First-principles data

When triclinic In6N2P2SbAs (P1) is calculated with HSE (remark: doubtful: it includes the strain energy of another functional's geometry), the formation enthalpy is -0.04 eV/atom.